DFT results

We ran r²SCAN on Ga₂AsSb(001) with a NbGe₂ overlayer and found that its interface energy is 1.06 J/m².

We ran r²SCAN with HSE06 band edges on Ir3Zn on amorphous ZrO2 (remark: a learned potential made the glass; doubtful) and found that its hole barrier is 3.428 eV.